First-principles data

Calculations on Mg₃CuGa₃Ge₂ (No. 189) with DFT-r2SCAN yield an absorption cross section per unit volume of a small sphere in water from 400 to 700 nm of 8.6 μm²/μm³ and an absorption cross section per unit volume of a small sphere in water from 700 to 1350 nm of 3.0 μm²/μm³.

Calculations on Sc₄Co₃Pt (No. 47) with DFT-r2SCAN yield an absorption cross section per unit volume of a small sphere in water from 400 to 700 nm of 13 μm²/μm³ and an absorption cross section per unit volume of a small sphere in water from 700 to 1350 nm of 7.0 μm²/μm³.

Calculations on Ca3MgIn12 (P4/mmm) with DFT-r2SCAN yield an absorption cross section per unit volume of a small sphere in water from 400 to 700 nm of 8.4 μm²/μm³ and an absorption cross section per unit volume of a small sphere in water from 700 to 1350 nm of 1.6 μm²/μm³.

Calculations on La₆SiSb₂S₃ (No. 12) with r²SCAN+rVV10 yield an absorption cross section per unit volume of a small sphere in water from 400 to 700 nm of 13 μm²/μm³ and an absorption cross section per unit volume of a small sphere in water from 700 to 1350 nm of 9.5 μm²/μm³.

Calculations on HfIr₂Si₂ (No. 129) with DFT-r2SCAN yield an absorption cross section per unit volume of a small sphere in water from 400 to 700 nm of 12 μm²/μm³ and an absorption cross section per unit volume of a small sphere in water from 700 to 1350 nm of 6.5 μm²/μm³.

Calculations on HgOsO₄ (No. 15) with r²SCAN+rVV10 yield an absorption cross section per unit volume of a small sphere in water from 400 to 700 nm of 18 μm²/μm³ and an absorption cross section per unit volume of a small sphere in water from 700 to 1350 nm of 3.8 μm²/μm³.

With DFT-r2SCAN, we obtain for Zr₃ZnIn (No. 11) an absorption cross section per unit volume of a small sphere in water from 400 to 700 nm of 14 μm²/μm³ and an absorption cross section per unit volume of a small sphere in water from 700 to 1350 nm of 5.1 μm²/μm³.

Calculations on NiAuIn2 (Imm2) with DFT-r2SCAN yield an absorption cross section per unit volume of a small sphere in water from 400 to 700 nm of 17 μm²/μm³ and an absorption cross section per unit volume of a small sphere in water from 700 to 1350 nm of 4.5 μm²/μm³.

With DFT-r2SCAN, we obtain for Ca₂Au₆Si (No. 225) an absorption cross section per unit volume of a small sphere in water from 400 to 700 nm of 22 μm²/μm³ and an absorption cross section per unit volume of a small sphere in water from 700 to 1350 nm of 3.6 μm²/μm³.

Calculations on Ca₃PdAu₂Sn₃ (No. 189) with DFT-r2SCAN yield an absorption cross section per unit volume of a small sphere in water from 400 to 700 nm of 20 μm²/μm³ and an absorption cross section per unit volume of a small sphere in water from 700 to 1350 nm of 5.4 μm²/μm³.

Calculations on SrYb₂(PO₄)₂·2H₂O (No. 12) with DFT-r2SCAN yield an absorption cross section per unit volume of a small sphere in water from 400 to 700 nm of 4.7 μm²/μm³ and an absorption cross section per unit volume of a small sphere in water from 700 to 1350 nm of 3.0 μm²/μm³.

With r²SCAN+rVV10, we obtain for La₄GeSeS₂ (No. 10) an absorption cross section per unit volume of a small sphere in water from 400 to 700 nm of 19 μm²/μm³ and an absorption cross section per unit volume of a small sphere in water from 700 to 1350 nm of 16 μm²/μm³.

Calculations on MgAg6Al5 (Cmmm) with DFT-r2SCAN yield an absorption cross section per unit volume of a small sphere in water from 400 to 700 nm of 13 μm²/μm³ and an absorption cross section per unit volume of a small sphere in water from 700 to 1350 nm of 2.4 μm²/μm³.

Calculations on BaPd4In2Sn (R-3m) with DFT-r2SCAN yield an absorption cross section per unit volume of a small sphere in water from 400 to 700 nm of 30 μm²/μm³ and an absorption cross section per unit volume of a small sphere in water from 700 to 1350 nm of 4.8 μm²/μm³.

With DFT-r2SCAN, we obtain for ScNbGa (No. 129) an absorption cross section per unit volume of a small sphere in water from 400 to 700 nm of 16 μm²/μm³ and an absorption cross section per unit volume of a small sphere in water from 700 to 1350 nm of 4.2 μm²/μm³.

Calculations on TiFeNiPt (No. 47) with DFT-r2SCAN yield an absorption cross section per unit volume of a small sphere in water from 400 to 700 nm of 8.7 μm²/μm³ and an absorption cross section per unit volume of a small sphere in water from 700 to 1350 nm of 2.1 μm²/μm³.

With DFT-r2SCAN, we obtain for YCoIr (No. 74) an absorption cross section per unit volume of a small sphere in water from 400 to 700 nm of 13 μm²/μm³ and an absorption cross section per unit volume of a small sphere in water from 700 to 1350 nm of 4.1 μm²/μm³.

With DFT-r2SCAN, we obtain for YMg5Sn6 (C2/m) an absorption cross section per unit volume of a small sphere in water from 400 to 700 nm of 10 μm²/μm³ and an absorption cross section per unit volume of a small sphere in water from 700 to 1350 nm of 3.2 μm²/μm³.

Calculations on Hf₂Pd₉Te (No. 123) with DFT-r2SCAN yield an absorption cross section per unit volume of a small sphere in water from 400 to 700 nm of 9.4 μm²/μm³ and an absorption cross section per unit volume of a small sphere in water from 700 to 1350 nm of 3.9 μm²/μm³.

With DFT-r2SCAN, we obtain for Ca₄NiZn₃ (No. 25) an absorption cross section per unit volume of a small sphere in water from 400 to 700 nm of 32 μm²/μm³ and an absorption cross section per unit volume of a small sphere in water from 700 to 1350 nm of 5.4 μm²/μm³.

With DFT-r2SCAN, we obtain for SrZnGe3 (I4mm) an absorption cross section per unit volume of a small sphere in water from 400 to 700 nm of 12 μm²/μm³ and an absorption cross section per unit volume of a small sphere in water from 700 to 1350 nm of 3.4 μm²/μm³.

Calculations on Ba₂ZnGe₃ (No. 194) with DFT-r2SCAN yield an absorption cross section per unit volume of a small sphere in water from 400 to 700 nm of 13 μm²/μm³ and an absorption cross section per unit volume of a small sphere in water from 700 to 1350 nm of 3.2 μm²/μm³.

Calculations on Sc₆As₂PSe₃ (No. 12) with DFT-r2SCAN yield an absorption cross section per unit volume of a small sphere in water from 400 to 700 nm of 12 μm²/μm³ and an absorption cross section per unit volume of a small sphere in water from 700 to 1350 nm of 16 μm²/μm³.

Calculations on Sr₂Ag₂BiSb (No. 187) with r²SCAN+rVV10 yield an absorption cross section per unit volume of a small sphere in water from 400 to 700 nm of 11 μm²/μm³ and an absorption cross section per unit volume of a small sphere in water from 700 to 1350 nm of 1.4 μm²/μm³.